Calculated properties

[DFT-HSE06] SnPb4Se5S (No. 12) (remark: doubtful: it includes the strain energy of another functional's geometry): ΔE_mix vs. C2/m Sn5Se5S and C2/m Pb5Se5S = -23.07 meV per atom